First-principles data

tetragonal Sr2MgZn4Si3 in P-4m2, neutral Sr monovacancy (V_Sr), 30-atom cell, from the pure elements by DFT-HSE06 (remark: doubtful: it includes the strain energy of another functional's geometry) => formation energy 3.1 eV
Ca3AuIn3Ge2 in P-62m by r2SCAN+SOC => computed band gap 0.0 eV
triclinic LiCl2 in P-1, Mg atom occupying a Li lattice site (Mg_Li), 1 in 8 by SOGGA (remark: doubtful: it includes the strain energy of another functional's geometry) => substitution energy -0.5 eV
trigonal RbLiHgF6 in P312, neutral Hg self-interstitial (Hg_i), 27-atom cell, from the pure elements by r2SCAN+SOC => formation energy -4.7 eV
tetragonal ZrTiSn in P4/nmm, (100) face, 9.9 Å film by DFT-r2SCAN => density of states within about 0.2 eV of the Fermi level 1.242 states/eV per atom
monoclinic Al8PAs5Sb2 in Cm, neutral As monovacancy (V_As) (site 4 of 5), 32-atom cell by DFT (LDA) => computed gap between filled and empty levels 0.000 eV
CsCoC4O4 in I-4, neutral Co vacancy, 40-atom cell, from the pure elements by MS1 (remark: doubtful: it includes the strain energy of another functional's geometry) => formation energy 4.7 eV
monoclinic FePSe in P21/c, Te atom occupying a P lattice site (Te_P), 1 in 12 by DFT-PBEsol => computed gap between filled and empty levels 0.000 eV
Mo6Cr7 in R-3m, (10-11) surface, 4.1 Å film by DFT-r2SCAN (remark: doubtful) => net magnetic moment 1.1 μB/atom
orthorhombic Ca4AgCuN2 in Amm2, (010) face, 3.5 Å film by optB88-vdW => electron affinity 2.3 eV
rhombohedral FeZnSn2O6 in R3, Co atom occupying a Fe lattice site (Co_Fe), 1 in 4 by DFT-HSE06 => density of states within about 0.4 eV of the Fermi level 0.021 states/eV per atom, spin polarisation near the Fermi level -97.72 %, net spin moment of the cell 15 μB, largest spin moment on one atom 3.551 μB
fcc copper, substitutional Bi impurity (Bi_Cu), 1 in 27 by DFT-r2SCAN => lattice constant a 3.640 Å, mean distance from the doped site to its 12 nearest neighbours 2.668 Å, change in volume per atom 5.318 %
orthorhombic Sr2TaTiNi2As4 in C222 by DFT (LDA) => density of states within about 0.4 eV of the Fermi level 0.657 states/eV per atom
monoclinic HfTiZr8In2 in C2/m by PET-OMat-S (machine-learned potential) => transverse speed of sound in a polycrystal 1.976 km/s, elastic Debye temperature 235.1 K
tetragonal Cs2N3Cl in P4/mbm by DFT-HSE06 (remark: doubtful) => hole mass (harmonic mean over directions) 3.092 m_e
NiCu2Sn2Sb2 in Cm by BLYP => density of states within about 0.4 eV of the Fermi level 0.409 states/eV per atom